First-principles data

| crystal | space group | case | functional | remark | result |
|---|---|---|---|---|---|
| MgCrF6 | P312 | (11-20) surface, 9.6 Å film | r2SCAN | - | E_vac − E_CBM 8.70 eV |
| SnGeO4 | Pmmm | (100) slab, d_slab = 7.6 Å | SCAN | - | E_vac − E_CBM 5.96 eV |
| Pd8GaGe2 | Immm | (001) slab, d_slab = 17.4 Å | r2SCAN | - | density of states N(E) averaged over approximately EF ± 0.2 eV 0.345 states/eV per atom |
| BaZrO3 | Imma | Bi_Zr defect, 1/8 substitution | BLYP | doubtful: it includes the strain energy of another functional's geometry | substitutional energy 8.63 eV |
| In3AlAs4 | Cm | Ti substituting for Al (site 2 of 2), 1 in 6 | PBEsol | - | substitutional energy 0.64 eV |
| FeCo2Ga | Fm-3m | (110) surface, 4.0 Å film | PBEsol | - | surface energy per unit area 2.32 J/m^2 |
| Sr2SiO4 | P21/m | - | PBEsol | - | V/N 14.6 Å^3/atom |
| MnFe2Ni | P-6m2 | - | MEAM (force field) | - | elastic constant C44 36.41 GPa; νH 0.363; speed of sound (longitudinal, polycrystalline) 5.416 km s⁻¹; polycrystalline transverse sound velocity 2.509 km s⁻¹; Debye temperature from elastic wave velocities 370.1 K |
| Sr2Rh4InAs3 | P-4m2 | neutral V_Rh defect (site 2 of 3), calculated in a cell of 30 atoms | PBEsol | - | density of states N(E) averaged over approximately EF ± 0.4 eV 0.593 states/eV per atom |
| SrCaAg4Ge2S8 | P222 | - | PET-OMat-S (machine-learned potential) | - | V/N 22.8 Å^3/atom |
| ZrS2 | - | I_S defect in a sheet, 1/24 substitution | LDA | doubtful | work function φ 5.26 eV |
| In2Ga4P3As3 | P1 | Mg_In defect (next to 2 As and 2 P), 1/4 substitution | PBEsol | doubtful | substitutional energy -0.15 eV |